Simulation summary

formula & space group & case & theory & remark & E_m (Cu_i, lowest-barrier path, HSE06) [eV] \\
\hline
scheelite-type LaAsO₄ & - & - & HSE06 (on a learned potential's structures, which DFT didn't relax again where its forces were small, with any size correction from that potential's own relaxations, and in HSE06's lattice) & - & 1.169 \\
In1 Nb1 O4 & P2/c, no. 13 & - & a search for hops corrected in HSE06 (with a learned potential, which alone relaxed some or all structures) & - & 0.416 \\
Dy3GaO6 & Cmc21 & - & a search for hops corrected in HSE06 (with a learned potential, which alone relaxed some or all structures) & - & 0.709 \\
LiNbO3-type ZnTiO3 & R3c & - & a search for hops corrected in HSE06 (with a learned potential, which alone relaxed some or all structures) & - & 0.2 \\
Bi2 Na4 O5 & P1̄, no. 2 & - & HSE06 (on a learned potential's structures, which DFT didn't relax again where its forces were small, with any size correction from that potential's own relaxations, and in HSE06's lattice) & here with no correction for the supercell's size & 0.768 \\
B2 Co1 O6 Sn1 & R3̄, no. 148 & ion: Cu, by: interstitial, directions: 1 & a search for hops corrected in HSE06 (with a learned potential, which alone relaxed some or all structures) & here with no correction for the supercell's size & 0.547 \\
2H-BaNiO₃ & - & - & a search for hops corrected in HSE06 (with a learned potential, which alone relaxed some or all structures) & - & 0.917 \\
O7 Pr2 Ti2 & Fd3̄m, no. 227 & ion: Cu, by: interstitial, directions: 1 & HSE06 (on a learned potential's structures, which DFT didn't relax again where its forces were small, with any size correction from that potential's own relaxations, and in HSE06's lattice) & - & 1.433 \\
Co1 Li2 O4 Sn1 & P2/m, no. 10 & - & HSE06 (on a learned potential's structures, which DFT didn't relax again where its forces were small, with any size correction from that potential's own relaxations, and in HSE06's lattice) & here with no correction for the supercell's size & 0.735 \\
Ba2 Fe1 O5 Y1 & P2₁/c, no. 14 & ion: Cu, by: interstitial, directions: 1 & a search for hops corrected in HSE06 (with a learned potential, which alone relaxed some or all structures) & - & 0.94 \\
wolframite InTaO₄ & - & - & HSE06 (on a learned potential's structures, which DFT didn't relax again where its forces were small, with any size correction from that potential's own relaxations, and in HSE06's lattice) & - & 0.423 \\
olivine-type CaYGaO4 & Pnma & - & a search for hops corrected in HSE06 (with a learned potential, which alone relaxed some or all structures) & - & 0.762 \\